r²SCAN predicts that ZnPtSr2 (Amm2, No. 38) has a states at the Fermi level of 0.51 per eV per atom.

r²SCAN+rVV10 gives Bi3SnZnLa2 (P-4m2, No. 115) a wavelength (dip in reflectance) of 690 nm and a reflectance (dip in reflectance) of 41 %.

r²SCAN gives AlNaOSe (Pmc21, No. 26) a mean electron mass of 0.31 electron masses.

r²SCAN+U predicts that Mn5Sr6O15 (R32, No. 155) has a mean Bader basin volume (Sr) of 16.3 Å³, a mean Bader basin volume (Mn) of 7.5 Å³ and a mean Bader basin volume (O) of 13.3 Å³.

r²SCAN predicts that Cr7W (R-3m, No. 166) has a states at Fermi level with spin-orbit coupling of 0.13 per eV per atom and a cohesive energy with spin-orbit coupling of 3.92 eV/atom.

r²SCAN gives RaZrAs2O8 (C2/m, No. 12) a distance to the next valence band of 0.04 eV.

r²SCAN gives NiFeHf4P2 (Pm, No. 6) an elastic constant (C44) of 129 GPa, an elastic constant (C55) of 92.4 GPa, an elastic constant (C66) of 112 GPa, an elastic constant (C15) of -9.2 GPa, an elastic constant (C25) of 9.4 GPa and an elastic constant (C35) of -11.0 GPa.

r²SCAN+rVV10 predicts that TaBr2F2 (Immm, No. 71) has a nearest neighbours (Ta–F) of 1.88 Å and a nearest neighbours (Ta–Br) of 2.56 Å.